crystal & space group & system & method & remark & result \\
\hline
a-InGaZnO$_{4}$ with OH coverage of 6.9 nm⁻² & - & C atom (in C6H15O3Ti; bonded to 3 H and C; one of 4 alike) of the adsorbed product of the step O-Ti(OiPr)3* + H2O → O-Ti(OH)(OiPr)2* + iPrOH (earlier: Ti(OiPr)4 binds at O-H and loses OiPr as iPrOH), areal coverage of 0.86 per square nanometer & r2SCAN on r2SCAN+rVV10 geometries & one small patch, and a learned potential made the glass; the surface is metastable, as it has a lower form; the product may have lower forms & Bader charge of C (ground state) -0.02 e; Bader charge of C (with the core hole, counting its charge) -1.11 e; adsorbate's gain of Bader electrons with the core hole (which overstates the charge transfer) 0.15; range of the initial-state C 1s shifts over the like atoms (highest less lowest) 0.16 eV \\
amorphous In-Ga oxide (In:Ga = 1:1) & - & O atom (neighbours Ga at 1.82 Å (which has 4 O), Ga at 1.86 Å (4 O), In at 2.15 Å (6 O)), defect-free, quenched sample 5, 1 eV broadening, energy scale calibrated to ZnO's measured peak & LAK with a full core hole on r2SCAN geometries & not checked against measurements; a learned potential made the glass & peak cross-section of the O K-edge absorption (1st of 3 peaks) 0.89 Mb; peak cross-section of the O K-edge absorption (2nd of 3 peaks) 0.97 Mb; peak cross-section of the O K-edge absorption (3rd of 3 peaks) 0.71 Mb \\
cubic cadmium(II) telluride & F$\bar{4}$3m, No. 216 & substitutional Al on the Cd site at the Cd-core 30° Shockley partial, Burgers vector 1/6⟨112⟩, line along ⟨110⟩, glide plane (111), core structure: glide set, unreconstructed, one defect per 18.5 Å of line & DFT-r2SCAN & this method missed its lab check in Si; includes the potential of a charged line, which depends on the cell & binding energy to the dislocation (positive if they attract, Fermi level 0.36 eV above the valence band) -0.15 eV; binding energy to the dislocation (positive if they attract, Fermi level 1.12 eV above the valence band) 0.67 eV \\
(0001)-oriented InN with a surface that is 2×2 reconstructed with N adatoms and otherwise covered by adsorbed hydrogen & - & reaction Cl* → Cl(g) (desorption of a radical) at a surface In atom, slab model with a 1.30 nm² lateral cell & HSE06-D3(BJ)//r2SCAN+rVV10 & not checked against measurements & desorption energy 4.10 eV \\
O-vacancy defect near the interface between HfSiO$_{4}$ and Si(001) & - & 2.9 Å into the amorphous HfSiO4 from interface 2, the lower (001) face of Si against HfSiO4, at a site bonded to 3 Hf, Fermi level at the VBM of Si, against O2 molecules & DFT-r2SCAN & one site in one model; includes a wider rearrangement of the stack; not converged with the cell's size; not checked against measurements & formation energy (charge 0) 5.18 eV \\
monoclinic tungstia & P2$_{1}$/c, No. 14 & substitutional cadmium impurity at the tungsten site & DFT-HSE06 & - & lowest stable charge -4 e \\
dimerized Ge(100) slab (2×1 reconstruction, one terminal H per dimer atom) & - & band of the rock of CH3 bonded to C (mixed with the rock of CH2 bonded to C and N; the 2nd highest in wavenumber of 3 such; one mode per cell) at the reacting site after the step Ge-H* + Hf(NEtMe)4 → Ge-Hf(NEtMe)3* + HNEtMe, computational cell 1.3 nm² in area & r2SCAN+rVV10 & the product may have lower forms & share of the named motion in the band 46 % \\
H-covered GaP(001)-2×2 & - & neutral Cd atom on Ga's site, a single H on every dimer, surface cell of 1.18 nm² & HSE06-D3(BJ)//r2SCAN+rVV10 & r2SCAN+rVV10 missed its lab check & segregation energy from the tenth atomic layer to the second atomic layer (negative if favourable) -0.58 eV; segregation energy from the tenth atomic layer to the fourth atomic layer (negative if favourable) -0.44 eV; segregation energy from the tenth atomic layer to the eighth atomic layer (negative if favourable) -0.08 eV \\
Si_i point defect near the SiO$_{2}$-on-Si$_{3}$N$_{4}$ interface & - & 1.8 Å into the amorphous SiO2 from interface 1, bonded to 1 N + 2 O + 1 Si at charge +2, bonded to 2 O + 2 Si at charge 0, Fermi level at the VBM of amorphous Si3N4, against Si & HISS & one site in one model; includes a wider rearrangement of the stack; the defect moves or rebonds away from this site; not checked against measurements & formation energy (charge 0) 2.03 eV \\
hydroxylated monoclinic ZrO$_{2}$(001), with 7.5 bridging OH per nm², after replacing 5.6 OH per nm² by Br & - & periodic surface cell, 1.07 nm² in area & HSE06//r2SCAN+rVV10 & - & shift of the vacuum level from the unmodified surface (against the potential deep in the slab) 1.52 eV \\
shorted ferroelectric capacitor with P4mm PbZr$_{0.5}$Ti$_{0.5}$O$_{3}$(001) meeting the terminal Co plane of CoAl(001) at both interfaces & - & 17 cation planes thick, ending in PbO, ordered alloy, CsCl-type CoAl strained to fit the film, abrupt single-domain model, planes counted from the interface that the polarization points away from & r2SCAN+rVV10 & not checked against measurements & mean cation Bader charge in cation plane 13 1.40 e; mean cation Bader charge in cation plane 14 2.46 e; mean cation Bader charge in cation plane 15 1.40 e; mean cation Bader charge in cation plane 16 2.44 e; mean cation Bader charge in cation plane 17 0.85 e \\
monoclinic hafnium(IV) oxide & P2$_{1}$/c, No. 14 & substitutional sulfur impurity at the oxygen site neighboring a substitutional sulfur impurity at the oxygen site, charge +1, spin 1/2, on the O site with 3 Hf at a mean 2.08 Å and the O site with 3 Hf at a mean 2.08 Å, about C1 symmetry, nucleus: Hf with 6 O at 2.04 to 2.25 Å and 1 S at 2.55 Å, 5.09 Å from the atom with the most spin & r2SCAN on HSE06 geometries & this charge is never the stable one & net spin on the atom (in its Voronoi cell) 0.068 electrons \\
reaction of Si(OSiH$_{3}$)(SiH$_{3}$)$_{2}$-H with water, assisted by H$_{3}$PO$_{4}$, in aqueous solution that breaks the Si-H bond (a cluster representing silicon's native oxide) & - & microsolvated by 3 extra waters, 1 mol/L etchant, associative route & r2SCAN-D4/SMD//B3LYP-D4 & this method missed its lab check & Gibbs energy barrier at 25 °C (largest rise from the reactants or any minimum reached first) 86.1 kJ/mol; log10 of the Eyring rate per bond in s⁻¹ (25 °C, 1 mol/L of etchant) -2.3 \\
cubic perovskite strontium titanium trioxide & - & gold interstitial defect, at the chemical-potential limit giving the lowest formation energy, Δμ(Au) = 0 eV (elemental reference) & r2SCAN with HSE06 band edges & a lower state may be missing; not checked against measurements & formation energy with Fermi level at valence band top (charge +3) -0.05 eV; formation energy with Fermi level at valence band top (charge +2) 2.10 eV; formation energy with Fermi level at valence band top (charge +1) 3.95 eV \\
O dangling bond (backed by three Hf) with Cl in place of the O near the interface of amorphous HfO2 on monolayer MoS2 & - & depth in a-HfO$_{2}$ = 1.5 Å, relative to interface 2 & HISS & one site in one model; not checked against measurements & passivation reaction energy (negative if exothermic) exchanging atoms with Cl2 molecules and O2 molecules (Fermi level at mid-gap of monolayer MoS2) -0.26 eV \\
Ru(0001) (clean) & - & band of the wag of CH2 bonded to C and Ru (one mode per cell) at the reacting site after the step Pt(MeCp)Me3 → C9H15Pt* + H* (Pt(MeCp)Me3 dissociates at a C-H bond of the ring's methyl), computational cell 1.0 nm² in area & rev-vdW-DF2 & not checked against measurements; the product may have lower forms & infrared intensity (per cell, field normal to the surface) 2.0 km/mol \\
amorphous InGaO_x (In/Ga = 1/2) & - & O atom (bonded to 1 In and 2 Ga; 3.66 Å from the defect) at interstitial H (charge +1; as a hydroxyl; nearest metals Ga at 2.3 Å, In at 2.6 Å, In at 2.6 Å, Ga at 2.7 Å and Ga at 2.7 Å) & DFT-r2SCAN & such values missed their lab check; a learned potential made the glass & quadrupole coupling C_Q of ¹⁷O 4.89 MHz; field-gradient asymmetry η 0.68 \\
Ge4Se3S & P-1 & interstitial Mo, an ordered alloy & DD-RSH-CAM & a lower state may be missing; less sure for a partly filled d or f shell; a charge may not be stable; this method missed its lab check & transition level above valence band (0/-1) 1.06 eV; transition level below conduction band (0/-1) 0.36 eV; transition level above valence band (-1/-2) 1.16 eV; transition level below conduction band (-1/-2) 0.26 eV \\
β-Si$_{3}$N$_{4}$(0001) slab covered with 6.0 F/nm² and 6.0 NH/nm² & - & etch step (*N)2SiF2 + HCl(g) → (*N)SiClF2 + *NH (HCl breaking the Si-N back bond; once the site has reacted with 1 HF; the site also has a dative bond to *NH2), simulation box with 1.50 nm² in-plane area & r2SCAN+rVV10 & this method missed its lab check on barriers; other bonds change too & reverse barrier 2.95 eV \\
product complex of the gas-phase ligand exchange Al(N(CH3)2)3 + Si2H6 → AlH(N(CH3)2)2 + CH3N(CH3)SiH2SiH3 & - & multiplicity: singlet & r2SCAN-D4//ωB97X-D3(BJ) & not checked against measurements & enthalpy at 298 K relative to the separated reactants -50.0 kJ/mol \\
gaseous Te2 & - & name: ditellurium & binary-encounter-Bethe (BEB) theory on G0W0 levels//ωB97X-D3(BJ) & not checked against measurements & total electron-impact ionization cross section at 10 eV 0.934 Å²; total electron-impact ionization cross section at 12 eV 2.69 Å²; total electron-impact ionization cross section at 15 eV 5.16 Å²; total electron-impact ionization cross section at 20 eV 7.98 Å²; total electron-impact ionization cross section at 30 eV 10.9 Å²; total electron-impact ionization cross section at 50 eV 11.9 Å² \\
non-crystalline In–Ga–Zn oxide with [In]:[Ga]:[Zn] = 4:1:1 & - & In atom (bonded to 5 O at 2.02 to 2.36 Å), quenched structure 6, no defects & DFT-r2SCAN & such values missed their lab check, which had only other elements; a learned potential made the glass; the sign means little, as η is near 1 & quadrupole coupling C_Q of ¹¹⁵In -249 MHz; field-gradient asymmetry η 0.92 \\
arsenic vacancy near the interface between HfO$_{2}$ and Ga-terminated GaAs(001) & - & site 1.8 Å inside GaAs from interface 1, where the upper (001) face of GaAs, terminated by cations, meets HfO$_{2}$, with 4 Ga nearest neighbours & DFT-r2SCAN & one site in one model; one charge is only metastable; includes a wider rearrangement of the stack; not converged with the cell's size; the same calculation in HSE06 missed its lab check & transition level above valence band of GaAs (-1/-2) 1.33 eV \\
BPSG with an atomic ratio B:P:Si = 3:2:14 (modeled as Si$_{28}$B$_{6}$P$_{4}$O$_{75}$) & - & one triplet O2 molecule, at one cell's bottleneck, in a ring of 5 Si, 3 B, 2 P and 10 O atoms, centred 2.05 Å from the nearest atom of the undisturbed glass, closest contact O to B 2.48 Å & r2SCAN+rVV10 & not checked against measurements; the glass is a bond-switching model; the search can miss sites where the gas takes an electron or reacts & barrier to permeation (highest point of the easiest path through the glass, relative to the free gas) 0.69 eV; barrier to diffusion (highest point of the easiest path through the glass, relative to the lowest site) 1.02 eV; zero-point correction to the barrier to permeation 0.05 eV \\
amorphous InZnO_x (In/Zn = 1/3) & - & O atom (neighbours Zn at 1.93 Å (which has 4 O), Zn at 1.98 Å (4 O), Zn at 2.03 Å (4 O), In at 2.25 Å (5 O)), defect-free, melt-quenched sample 7, broadened by 1 eV, energy scale aligned to the experimental peak of ZnO & r2SCAN with half a core hole & such values missed their lab check; a learned potential made the glass & onset of the O K-edge absorption (where the cross-section reaches 0.25 Mb) 531.73 eV; centroid of the O K-edge absorption (over 528 to 548 eV) 538.55 eV; peak energy of the O K-edge absorption (1st of 4 peaks) 534.4 eV; peak energy of the O K-edge absorption (2nd of 4 peaks) 536.6 eV; peak energy of the O K-edge absorption (3rd of 4 peaks) 544.1 eV; peak energy of the O K-edge absorption (4th of 4 peaks) 546.8 eV \\
β-Ga2O3 (C2/m) with I on 5.56% of the O sites (3.2×10²¹ cm⁻³) & - & periodic array of neutral dopants, site beside 3 Ga (1 of them tetrahedral), at the undoped r2SCAN lattice, no spin-orbit coupling & TASK on r2SCAN geometries & not checked against measurements; the valence band edge is ill-defined & calculated mean energy of the lowest impurity band in the gap (above the valence band edge) 0.25 eV; calculated bottom of the lowest impurity band in the gap (above the valence band edge) -0.35 eV; calculated top of the lowest impurity band in the gap (above the valence band edge) 0.68 eV; filling of the lowest impurity band in the gap 100 %; share on I of the lowest impurity band in the gap 34 %; share on I's neighbors of the lowest impurity band in the gap 6 % \\
amorphous CaMgSi2O6 & - & reaction Mg-O + NH3 → Mg-NH2 + H-O of one molecule with one Mg-O bond, at one 2.1 Å bond picked for a low transition state, with the attacked Mg bonded to 5 O, and the leaving O to 1 Si, 2 Mg and 1 Ca at angles of 94°, 96° and 163° to the bond & rev-vdW-DF2 on r2SCAN+rVV10 geometries & barely checked against measurements; a learned potential made the glass; other bonds change too; probably about 0.2 eV too low, to judge by coupled cluster on molecules; the search is unsure in glasses with a metal & transition-state energy (relative to the free gas and the empty glass) 1.03 eV; activation barrier (from the molecule's lowest state beside the bond) 1.27 eV \\
ordered Hf$_{0.5}$Zr$_{0.5}$O$_{2}$ & Pc, No. 7 & substitutional carbon impurity at the oxygen site neighboring a substitutional titanium impurity at the hafnium site, polar orthorhombic phase, Hf and Zr in alternate (001) planes, charge -2, on the O site with 2 Hf at 2.12 to 2.24 Å and 2 Zr at 2.15 to 2.26 Å, atom: C with 1 Ti at 1.88 Å, 2 Zr at 2.16 to 2.21 Å and 1 Hf at 2.21 Å, part of the defect & r2SCAN ΔSCF & such values missed their lab check & core-level C 1s binding-energy shift (relative to C on O's site at charge -2) 0.52 eV; initial-state part of the C 1s shift (relative to C on O's site at charge -2) 0.55 eV; final-state (screening) part of the C 1s shift (relative to C on O's site at charge -2) -0.03 eV \\
ruthenocene (RuCp2) on the adsorbate-free Ni(111) surface & - & coverage 1.20 per nm², reacted: split into RuC5H5 (on Ni) and C5H5 (on Ni), 5 Ru-C bonds opened & r2SCAN+rVV10 & this method missed its lab check; other products may be lower & reactive adsorption energy from the gas (negative if exothermic) -1.93 eV \\
the product complex of the gas-phase ligand exchange WCl5 + GeH4 → WHCl4 + GeH3Cl & - & doublet & ωB97X-D3(BJ) & - & Ge-Cl distance (bond that the reaction forms) 2.20 Å; Ge-Cl Mayer bond order (bond that the reaction forms) 0.84 \\
orthorhombic zirconium disilicide & Cmcm, No. 63 & C$_{\mathrm{i}}$ migration, along [010], the slowest diffusion direction & PBEsol + harmonic transition-state theory on rescaled r2SCAN geometries and vibrations & not checked against measurements; the barrier within one plane is at rougher settings; the barrier for three-dimensional diffusion is at rougher settings; one hop wasn't confirmed by a DFT saddle, so a barrier may be higher; most of the impurity would be trapped at vacancies, so a measured diffusivity would be lower & log10 of the diffusivity in m²/s (100 °C) -26.0; log10 of the diffusivity in m²/s (400 °C) -17.0; log10 of the diffusivity in m²/s (800 °C) -12.8; activation energy of diffusion (Arrhenius slope at 400 °C) 1.50 eV; log10 of the diffusion prefactor D0 in m²/s (400 °C) -5.7 \\
unmodified aluminum (111) & - & ordered monolayer of the alkyne C14H26 (R-C≡CH → RCC* + ½ H2, R = dodecyl), grafting density 4.84 molecules/nm², 1 per simulation cell & rev-vdW-DF2 & this kind of calculation missed its lab check & monolayer thickness (from the uncoated surface's top atom to the molecules', not counting H) 14.9 Å \\